Computed values

When a neutral C interstitial in CoNiB2 (space group Amm2) (24-atom cell, from the pure elements) is calculated with PBEsol, the ΔEf is 4.27 eV.
When neutral V_Ca (12-fold site) in Ca3Al2Ge2 (space group Immm) (35-atom host supercell, chemical potentials taken from the elemental phases) is calculated with PBE, the ΔEf is 2.63 eV.
We ran PBE on a neutral C vacancy (next to 6 Ta) in Ta2NbC3 (space group P-3m1) (24-atom cell, from the pure elements) (remark: doubtful: it includes the strain energy of another functional's geometry) and found that its ΔEf is 0.80 eV.
We ran MACE-MPA-0 (machine-learned potential) on neutral N_i in TiN (space group I4/mmm) (-4.5% biaxial (001) strain, 32-atom supercell, N-rich conditions) and found that its ΔEf is 5.09 eV.
We ran PBE+D3(BJ) on neutral V_Se (site 3 of 6) in W3MoS2Se6 (space group P3m1) (36-atom host supercell, chemical potentials taken from the elemental phases) and found that its ΔEf is 3.01 eV.
We ran PET-OMat-S (machine-learned potential) on neutral Sn_Te (next to 5 Pb and 1 Sn) in Pb4SnTe5 (space group C2/m) (30-atom host supercell, chemical potentials taken from the elemental phases) and found that its ΔEf is 1.78 eV.
When neutral Si_Sn in SnSi2C3 (space group P3m1) (54-atom host supercell, chemical potentials taken from the elemental phases) is calculated with PBEsol, the ΔEf is -2.73 eV.
When neutral V_Ba in Ba2TiPbO6 (space group P4mm) (30-atom host supercell, chemical potentials taken from the elemental phases) is calculated with vdW-DF-C09 (remark: doubtful: it includes the strain energy of another functional's geometry), the ΔEf is 10.14 eV.
When neutral V_C in Ti2GaC MAX phase (32-atom host supercell, chemical potentials taken from the elemental phases) is calculated with PBEsol, the ΔEf is 3.11 eV.
We ran MACE-MPA-0 (machine-learned potential) on neutral V_N (next to 2 Ge and 1 Hf) in HfGe5N8 (space group I-4) (28-atom host supercell, chemical potentials taken from the elemental phases) and found that its ΔEf is 1.20 eV.
When neutral V_N (site 2 of 2) in beta-Ge3N4 (supercell of 28 atoms, under nitrogen-rich conditions) is calculated with r2SCAN+D3(BJ) (remark: doubtful: it includes the strain energy of another functional's geometry), the ΔEf is 3.17 eV.
When neutral V_O (5-fold site) in Ba2BiTaO6 (space group I4/m) (30-atom host supercell, chemical potentials taken from the elemental phases) is calculated with LDA (remark: doubtful: it includes the strain energy of another functional's geometry), the ΔEf is 5.19 eV.